Computed values

Task: estimate the DFT-HSE06 result for stannite CuZn<sub>2</sub>GaS<sub>4</sub>.
Answer: calculated band gap E<sub>g</sub> 2.65 eV

Q: What does DFT-PBEsol give for Cd3 Mg2 Se1 Te4 in I-4m2?
A: The volume is 32.3 Å^3/atom.

Q: What does DFT-HSE06 give for CsNaCdO2 in C2/m?
A: The calculated band gap E<sub>g</sub> is 2.69 eV.

Task: estimate the DFT-PBEsol result for C1 Ca1 Cs1 F1 O3 in P-6m2.
Answer: E<sub>form</sub> -2.45 eV atom⁻¹